First-principles data

monoclinic Ca2GaO6Ru (space group #14) | r2SCAN | root-mean-square displacement of Ca along one axis at 298 K 0.080 Å | root-mean-square displacement of Ga along one axis at 298 K 0.062 Å | root-mean-square displacement of Ru along one axis at 298 K 0.052 Å | root-mean-square displacement of O along one axis at 298 K 0.078 Å
TaW (space group Imma) | PBEsol + SOC | temperature coefficient of resistance (TCR) at room temperature 0.36 % per K | specific electrical resistance at 77 K 1.1 μΩ·cm | resistivity of a 8 nm nanowire along the most favorable of the three axes at room temperature 15 μΩ·cm | electronic mean free path λ at room temperature weighted by contribution to the current 12 nm | Drude lifetime τD at room temperature 15 fs | carrier thermal conductivity at room temperature according to the Wiedemann–Franz law 99 W/(m·K)
monoclinic AuScSe3Sr (space group #11) | HSE06 + SOC | Seebeck coefficient S of the undoped material at room temperature -101 uV/K | Seebeck coefficient S of the undoped material at 600 K -57 uV/K | Seebeck coefficient S of the undoped material at 900 K -50 uV/K
tetragonal Ga2GeS (space group #122) | r2SCAN + SOC (remark: The undoped crystal's own electrons and holes change the coefficient by 10 μV/K or more up to 10¹⁸ per cm³ at 900 K, and the second set's often at heavier doping and lower temperature too. Those values hang on the gap, and on giving electrons and holes the same relaxation time. r2SCAN usually makes a gap too narrow. HSE06 gives these bands a gap of 1.54 eV) | Seebeck coefficient S of the undoped material at 900 K -491 uV/K
monoclinic CdCu2Se3SiTe (space group #8) | r2SCAN | highest infrared-active longitudinal optical mode frequency 405 1/cm
rhombohedral Ba4O12Ru3Zr (space group #166) | r2SCAN | energy above the convex hull 0.0 meV/atom | cohesive energy per atom 5.79 eV/atom | D_calc 6.70 g/cm^3
tetragonal FeNb2NiSn2 (space group #122), for T = 600 K | r2SCAN | lattice contribution to the thermal conductivity 8.3 W/(m·K) | lattice thermal conductivity κl in the absence of isotopic disorder 8.4 W/(m·K) | lattice thermal conductivity of a polycrystal with 100 nm grains 6.1 W/(m·K) | phonon thermal diffusivity Dph 3.6 mm²/s | constant-volume heat capacity 2.31 MJ/(m³ K) | heat-capacity-weighted relative anharmonic linewidth (% of phonon frequency) 1.3
rhombohedral AsCuSSi (space group #160), holes | r2SCAN + SOC (remark: The undoped crystal's own electrons and holes change the coefficient by 10 μV/K or more up to 10¹⁹ per cm³ at 600 K and up to 10²⁰ at 900 K, and the second set's often at heavier doping and lower temperature too. Those values, of which some even have their sign reversed, hang on the gap, and on giving electrons and holes the same relaxation time. r2SCAN usually makes a gap too narrow. HSE06 gives these bands a gap of 0.99 eV) | Seebeck coefficient at 600 K and a carrier concentration of 1e+18 cm⁻³ -105 uV/K | Seebeck coefficient at 600 K and a carrier concentration of 1e+19 cm⁻³ 325 uV/K | Seebeck coefficient at 600 K and a carrier concentration of 1e+20 cm⁻³ 233 uV/K | Seebeck coefficient at 600 K and a carrier concentration of 1e+21 cm⁻³ 80 uV/K
BaSr2F6 (space group I4/mmm) | r2SCAN | highest infrared-active longitudinal optical mode frequency 373 1/cm
rock-salt PbPo | r2SCAN+rVV10 and r2SCAN | strongest IR peak position 19 1/cm | intensity of the strongest IR band 1260 km/mol | total IR intensity 1260 km/mol | highest infrared-active longitudinal optical mode frequency 93 1/cm
rhombohedral B6C (space group #166) | r2SCAN | mean phonon frequency ⟨ω⟩ for B atoms 717 1/cm | mean phonon frequency ⟨ω⟩ for C atoms 763 1/cm
orthorhombic Ca2O4Zr (space group #55) | r2SCAN | rms vibrational amplitude of Ca in the a direction at 298 K 0.069 Å | square root of the b-axis mean-square displacement of Ca at 298 K 0.085 Å | rms thermal displacement of Ca atoms parallel to c at 298 K 0.068 Å | rms vibrational amplitude of Zr in the a direction at 298 K 0.068 Å | square root of the b-axis mean-square displacement of Zr at 298 K 0.062 Å | rms thermal displacement of Zr atoms parallel to c at 298 K 0.057 Å